DFT-LDA run on Rb2CaH2Cl2 (P4/mmm) finished: lowest q = 0 optical phonon frequency ν_opt (minus sign if imaginary) = 43.74 cm⁻¹
r2SCAN+rVV10 run on YNi3 (Pm-3m) (remark: doubtful) finished: DOS spin polarization near EF = -70.71 %
SevenNet-l3i5 (machine-learned potential) run on SrAl2HfO6 (P4/mmm) finished: elastic stiffness c44 = 123.3 GPa
GGA-PBE run on HfNb2N3 (P-3m1) finished: V/N = 11.1 Å³/atom